Calculated properties

Fe-for-Mo substitution in a freestanding 2H-phase MoSe₂ monolayer
functional: rev-vdW-DF2
remark: not checked against measurements
E_f (q = 0) relative to bcc Fe and bcc Mo: 2.42 eV

Ag-for-S substitution in a freestanding 2H-phase WS₂ monolayer
functional: rev-vdW-DF2
remark: not checked against measurements
formation energy when neutral (from fcc Ag and α-S): 3.72 eV

freestanding monolayer 2H-MoS₂ with NO at the S site
functional: r2SCAN+rVV10
remark: the same atoms are lower as another defect; not checked against measurements
formation energy when neutral (from N2 gas, O2 gas and α-S): 1.27 eV

substitutional Re on the W site next to Se vacancy in freestanding 2H-WSe₂ monolayer
functional: HSE06
remark: a hybrid suits the metal reservoir poorly; a lower bound, as the guest's own compounds aren't counted; not checked against measurements
E_form (neutral, W-rich, hcp Re reservoir): 2.67 eV
E_form (neutral, Se-rich, hcp Re reservoir): 1.70 eV